{"formula": "IrRhGe₄", "sg": "Fddd", "xc": "HSE06", "density of states within about 0.4 eV of the Fermi level [states/eV per atom]": 0.316}
{"formula": "Pt₂CuAl", "sg": "P4/mmm", "case": "Ta atom occupying an Al lattice site, sublattice concentration 1/8", "xc": "HSEsol", "density of states within about 0.4 eV of the Fermi level [states/eV per atom]": 0.191}